Calculated properties

Formula  Space group  Method  Result
Ba8AgBi5  I-4, tetragonal  r²SCAN + spin-orbit coupling  valence-band spin splitting 160 meV; SOC-induced conduction-band spin splitting 13 meV; conduction band spin splitting parameter α_c 0.14 eV Å
K3Y2ScS6  C2/m, monoclinic  r²SCAN + spin-orbit coupling  valence-band spin splitting 0.00 meV; valence-band linear Rashba/Dresselhaus spin-splitting coefficient 0.00 eV Å; SOC-induced conduction-band spin splitting 0.00 meV; conduction band spin splitting parameter α_c 0.00 eV Å
CsHSO4  P2_1/m, monoclinic  r²SCAN + spin-orbit coupling  valence-band spin splitting 0.00 meV; valence-band linear Rashba/Dresselhaus spin-splitting coefficient 0.00 eV Å; SOC-induced conduction-band spin splitting 0.00 meV; conduction band spin splitting parameter α_c 0.00 eV Å
Li3BaP2  C2/m, monoclinic  r²SCAN + spin-orbit coupling  valence-band spin splitting 0.00 meV; valence-band linear Rashba/Dresselhaus spin-splitting coefficient 0.00 eV Å; SOC-induced conduction-band spin splitting 0.00 meV; conduction band spin splitting parameter α_c 0.00 eV Å
Rb2KInF6  I4/m  r²SCAN + spin-orbit coupling  valence-band spin splitting 0.00 meV; valence-band linear Rashba/Dresselhaus spin-splitting coefficient 0.00 eV Å; SOC-induced conduction-band spin splitting 0.00 meV; conduction band spin splitting parameter α_c 0.00 eV Å
C13H11NO4  P-1, triclinic  r²SCAN + spin-orbit coupling  valence-band spin splitting 0.00 meV; valence-band linear Rashba/Dresselhaus spin-splitting coefficient 0.00 eV Å; SOC-induced conduction-band spin splitting 0.00 meV; conduction band spin splitting parameter α_c 0.00 eV Å
Rb3LuP2  Ibam  r²SCAN + spin-orbit coupling  valence-band spin splitting 0.00 meV; valence-band linear Rashba/Dresselhaus spin-splitting coefficient 0.00 eV Å; SOC-induced conduction-band spin splitting 0.00 meV; conduction band spin splitting parameter α_c 0.00 eV Å
AgRhSnS4  Imma, orthorhombic  r²SCAN + spin-orbit coupling  valence-band spin splitting 0.00 meV; valence-band linear Rashba/Dresselhaus spin-splitting coefficient 0.00 eV Å; SOC-induced conduction-band spin splitting 0.00 meV; conduction band spin splitting parameter α_c 0.00 eV Å
C7H6FNO4  C2/c, monoclinic  r²SCAN + spin-orbit coupling  valence-band spin splitting 0.00 meV; valence-band linear Rashba/Dresselhaus spin-splitting coefficient 0.00 eV Å; SOC-induced conduction-band spin splitting 0.00 meV; conduction band spin splitting parameter α_c 0.00 eV Å
Rb2Na2CdP2  R-3m, rhombohedral  r²SCAN + spin-orbit coupling  valence-band spin splitting 0.00 meV; valence-band linear Rashba/Dresselhaus spin-splitting coefficient 0.00 eV Å; SOC-induced conduction-band spin splitting 0.00 meV; conduction band spin splitting parameter α_c 0.00 eV Å
BiIn2S4  P4/nnc  r²SCAN + spin-orbit coupling  valence-band spin splitting 0.00 meV; valence-band linear Rashba/Dresselhaus spin-splitting coefficient 0.00 eV Å; SOC-induced conduction-band spin splitting 0.00 meV; conduction band spin splitting parameter α_c 0.00 eV Å
YScBr6  C2, monoclinic  r²SCAN + spin-orbit coupling  valence-band spin splitting 0.00 meV; SOC-induced conduction-band spin splitting 0.00 meV